When PtWTe4 [P2/m] is calculated with rev-vdW-DF2, the mean distance from the Te site to its 3 nearest neighbours is 2.732 Å.